First-principles data

[r²SCAN] Hf2ON2 (P1, triclinic): m_e* at 12° from [101] = 0.61 m0, m_e* at 12° from [011] = 0.68 m0, m_e* at 6° from [110] = 0.93 m0
[r2SCAN+rVV10] C11H14BrKN4O2Pt (C2/m, monoclinic): effective mass of electrons at an angle of 3° to the crystallographic c axis = 1.3 m0, CB effective mass m_e* at 3° from the a* direction = 20 m0
[r2SCAN+rVV10] Ga2AlSb3 (I-4m2): ab-plane effective electron mass = 0.10 m0, electron effective mass along the c axis = 0.12 m0
[r2SCAN+rVV10] Ba5Ge2Br2 (Cmce, orthorhombic): electron effective mass along the c axis = 0.21 m0, electron effective mass along the b axis = 0.22 m0, electron effective mass along a = 0.37 m0
[r²SCAN] ScCu3Se3 (R-3, rhombohedral): ab-plane effective electron mass = 1.5 m0, electron effective mass along the c axis = 0.95 m0
[r²SCAN] AuLi4NaO4 (C2/m, monoclinic): m_e* at 5° from [101] = 0.84 m0, electron effective mass along the b axis = 0.89 m0, m_e* at 5° from [10−1] = 7.0 m0
[r²SCAN] Na3Rh3SnO8 (R-3m): ab-plane effective electron mass = 0.76 m0, electron effective mass along the c axis = 1.4 m0
[r2SCAN+rVV10] InAg2CsBr6 (R3, rhombohedral): ab-plane effective electron mass = 0.32 m0, electron effective mass along the c axis = 0.46 m0
[r²SCAN] KTlZrF6 (P-31c): ab-plane effective electron mass = 1.8 m0, electron effective mass along the c axis = 0.51 m0
[r2SCAN+rVV10] CdAsBr (P21/m, monoclinic): electron effective mass along the b axis = 0.13 m0, effective mass of electrons at an angle of 3° to the normal of the ab plane = 0.39 m0, effective mass of electrons at an angle of 3° to the crystallographic a axis = 1.1 m0
[r2SCAN+rVV10] C12H13ClN2O4 (P21, monoclinic): electron effective mass along a = 2.8 m0, electron effective mass along the b axis = 8.9 m0, electron effective mass perpendicular to the ab plane = 22 m0
[r²SCAN] Cu2Nd2O5 (Pbam, orthorhombic): electron effective mass along the c axis = 1.1 m0, electron effective mass along a = 1.3 m0, electron effective mass along the b axis = 2.9 m0
[r2SCAN+rVV10] C10H11CdNO8 (P-1, triclinic): m_e* at 13° from [110] = 2.2 m0, m_e* at 2° from [1−10] = 6.8 m0
[r2SCAN+U] FrBa2Cr2F11 (I4/mmm): ab-plane effective electron mass = 9.0 m0, electron effective mass along the c axis = 2.9 m0
[r2SCAN+rVV10] C20H20CdN2O8 (P-1, triclinic): effective mass of electrons at an angle of 3° to the crystallographic a axis = 1.9 m0, m_e* at 12° from [111] = 8.7 m0
[r²SCAN] BaAgTlF6 (P312, trigonal): ab-plane effective electron mass = 0.73 m0, electron effective mass along the c axis = 0.85 m0
[r²SCAN] Cu5Se4O12Cl2 (P21/c, monoclinic): m_e* at 4° from [10−1] = 19 m0, m_e* at 25° from [101] = 38 m0
[r2SCAN+rVV10] NdCsGeI6 (P312, trigonal): ab-plane effective electron mass = 1.8 m0, electron effective mass along the c axis = 6.5 m0
[r²SCAN] InCu2YO4 (P-3m1, trigonal): ab-plane effective electron mass = 0.42 m0, electron effective mass along the c axis = 1.4 m0
[r2SCAN+rVV10] PtY7Br12 (R-3, rhombohedral): ab-plane effective electron mass = 1.5 m0, electron effective mass along the c axis = 0.95 m0
[r2SCAN+rVV10] C12H20Ge2O2 (P21/c, monoclinic): CB effective mass m_e* at 14° from the a* direction = 8.5 m0, electron effective mass along the b axis = 19 m0, effective mass of electrons at an angle of 14° to the crystallographic c axis = 34 m0
[r2SCAN+U+rVV10] C8H16CoO12 (P-1, triclinic): electron effective mass along a = 1.8 m0, effective mass of electrons normal to the (010) plane = 4.3 m0
[r²SCAN] IrZnAgF6 (P-31c, trigonal): ab-plane effective electron mass = 0.53 m0, electron effective mass along the c axis = 0.54 m0
[r²SCAN] NaSbSeS (R3m): ab-plane effective electron mass = 0.17 m0, electron effective mass along the c axis = 1.7 m0